Task: estimate the DFT (r2SCAN) result for interstitial carbon (C) at the coincident interface between N-terminated wurtzite AlN(0001̄) and NiAl(110) (one solute atom per 0.93 nm², matched at 8:11 surface cells, rotated by 12.4°, AlN strained by 3.7% and -2.7%) (remark: not checked against measurements; an idealized interface, with no sites tried inside the AlN; the conductor would break within itself first).
Answer: E_seg,FS (interstitial site in bulk NiAl, solute on the NiAl fracture surface, negative if favourable) -1.90 eV